{"formula": "Ga4AlSb2As3", "sg": "#8", "xc": "r2SCAN meta-GGA", "mean distance from Sb to its 4 nearest neighbours [Å]": 2.625, "mean distance from As to its 4 nearest neighbours [Å]": 2.481}
{"formula": "In2Ga3AlSb6", "sg": "#8", "xc": "DFT (PBEsol)", "mean distance from Sb to its 4 nearest neighbours [Å]": 2.710}
{"formula": "Al4PSb3", "sg": "Cm", "xc": "DFT (PBE)", "mean distance from Sb to its 4 nearest neighbours [Å]": 2.676}
{"formula": "Al5SbP2As2", "sg": "#1", "xc": "DFT (PBEsol)", "mean distance from Sb to its 4 nearest neighbours [Å]": 2.625}
{"formula": "Al5Sb3PAs", "sg": "#1", "xc": "DFT (PBE)", "mean distance from Sb to its 4 nearest neighbours [Å]": 2.681}
{"formula": "MnCoBi2Sb2", "sg": "#6", "xc": "DFT (PBE)", "mean distance from Sb to its 4 nearest neighbours [Å]": 2.713, "mean distance from Bi to its 4 nearest neighbours [Å]": 2.808}
{"formula": "AlInGa2SbAs3", "sg": "#6", "xc": "DFT (PBEsol)", "mean distance from Sb to its 4 nearest neighbours [Å]": 2.634, "mean distance from As to its 4 nearest neighbours [Å]": 2.522}
{"formula": "Al12P10SbAs", "sg": "#38", "xc": "DFT (PBE)", "mean distance from Sb to its 4 nearest neighbours [Å]": 2.608}
{"formula": "In2Ga2PSb2As", "sg": "#1", "xc": "DFT (PBE)", "mean distance from Sb to its 4 nearest neighbours [Å]": 2.765}
{"formula": "In8N2SbPAs4", "sg": "P1", "xc": "DFT (PBEsol)", "mean distance from Sb to its 4 nearest neighbours [Å]": 2.743}
{"formula": "Al7P3Sb3As", "sg": "#1", "xc": "DFT (PBE)", "mean distance from Sb to its 4 nearest neighbours [Å]": 2.663}
{"formula": "GaAl3PSb3", "sg": "Pm", "xc": "r2SCAN meta-GGA", "mean distance from Sb to its 4 nearest neighbours [Å]": 2.649}